Calculated properties

* pristine rutile TiO2(110) after substitution of 2 Br for each of 0.9 O/nm², 1.15 nm² supercell: r²SCAN+rVV10 (remark: a rebuilt layer, which a real surface needn't reach; sensitive to the slab's thickness) change in the vacuum level from the unmodified surface, with potentials aligned deep in the slab 0.39 eV
* hydroxylated (0001) surface of α-Al2O3, carrying 15.3 bridging OH per nm², with 1.5 HF per nm² adsorbed, 1.37 nm² supercell: r²SCAN+rVV10 (remark: a rebuilt layer, which a real surface needn't reach) change in the vacuum level from the unmodified surface, with potentials aligned deep in the slab 0.35 eV
* a rearranged form of bare monoclinic HfO2(001), after adsorbing 0.9 HCl per nm², 1.05 nm² cell: rev-vdW-DF2//r²SCAN+rVV10 change in the vacuum level from the unmodified surface, with potentials aligned deep in the slab -0.29 eV
* β-Si3N4(0001) with 6.0 NH2 and 6.0 NH per nm², after replacing 4.0 NH2 per nm² by Cl, 1.50 nm² cell: RPBE//r²SCAN+rVV10 change in the vacuum level from the unmodified surface, with potentials aligned deep in the slab 1.54 eV
* Si(111) with top-site H termination (one H per top Si atom) and 0.9 I per nm² substituted for H, 1.15 nm² supercell: RPBE//r²SCAN+rVV10 (remark: r2SCAN+rVV10 missed its lab check on level shifts) change in the vacuum level from the unmodified surface, with potentials aligned deep in the slab 0.16 eV
* restructured pre-fluorinated m-ZrO2(-111) carrying F, after O-to-F exchange of 2.3 O nm⁻² at 2 F per O removed, 1.33 nm² supercell: RPBE//r²SCAN+rVV10 (remark: a rebuilt layer, which a real surface needn't reach) change in the vacuum level from the unmodified surface, with potentials aligned deep in the slab -0.29 eV
* OH-terminated a-SiO2 with 5.5 HF/nm² adsorbed (rearranged structure), 1.45 nm² supercell: r²SCAN+rVV10 (remark: a rebuilt layer, which a real surface needn't reach; one patch of a glass that a learned potential made) change in the vacuum level from the unmodified surface, with potentials aligned deep in the slab 0.52 eV
* fluorinated bixbyite In2O3(111) at 3.4 bridging F per square nanometre, following replacement of 1.7 O per square nanometre by 2 F apiece, 1.78 nm² supercell: rev-vdW-DF2//r²SCAN+rVV10 change in the vacuum level from the unmodified surface, with potentials aligned deep in the slab 0.21 eV